Computed values

Task: estimate the r2SCAN+U shifted to the HSE06 gap result for Tutton salt K₂Ni(SeO₄)₂·6H₂O.
Answer: long-wavelength refractive index 1.56, electronic dielectric constant 2.43, real part of the complex refractive index at 589 nm 1.57, Δn (long-wavelength limit) 0.012, birefringence (λ = 589 nm) 0.012 and Abbe number Vd 61
In experiments on it, the size of the birefringence is 0.0246 (monoclinic Tutton's salt, single crystal, at 589 nm).

Q: What does r2SCAN shifted to the HSE06 gap give for LiNbF₆ (lithium hexafluoroniobate) (space group R-3)?
A: The long-wavelength refractive index is 1.53, the electronic dielectric constant is 2.36, the real part of the complex refractive index at 589 nm is 1.55, the Δn (long-wavelength limit) is 0.001, the birefringence (λ = 589 nm) is 0.001 and the Abbe number Vd is 53.